Simulation summary

Formula & Space group & System & Method & Remark & Result \\
\hline
antiferrodistortive strontium titanium oxide & - & Cr$_\text{Ti}$ defect, charge +1, spin 1/2, about C1 symmetry, nucleus: Cr with 6 O at 1.75 to 2.11 Å, part of the defect and with the most spin & DD-PBE0 on HSE06 geometries & some of the distortion may be the host's own & net spin within the atom's Voronoi cell 1.005 electrons \\
zinc-blende InP & F-43m & N on P's site next to interstitial H, charge 0, spin 1/2, about C3v symmetry, nucleus: In with 4 P at 2.55 to 2.56 Å, 4.07 Å from the atom with the most spin, mean of 3 alike & r2SCAN on HSE06 geometries & - & net spin within the atom's Voronoi cell 0.018 electrons \\
zinc-blende SiGe & - & Pd$_\text{Si}$ defect, an ordered alloy, charge -1, spin 1/2, about C1 symmetry, nucleus: Ge with 4 Si at 2.40 to 2.41 Å, 6.13 Å from the atom with the most spin & PBEsol on HSE06 geometries & not the lowest state that a search found; the ground state is unsure; sensitive to the k-mesh & net spin within the atom's Voronoi cell 0.017 electrons \\
monoclinic gallia & - & Fe$_\text{Ga}$-Zn$_\text{Ga}$ associate, charge 0, spin 2, on the Ga site with 4 O at a mean 1.84 Å and the Ga site with 6 O at a mean 2.00 Å, about C1 symmetry, nucleus: Fe with 6 O at 1.75 to 2.13 Å, part of the defect and with the most spin & DFT-HSE06 & - & net spin within the atom's Voronoi cell 3.603 electrons; s-orbital spin population in the atom's PAW sphere 0.013 electrons; p-orbital spin population in the atom's PAW sphere 0.020 electrons; d-projected spin magnetization within the atom's PAW sphere 3.537 electrons \\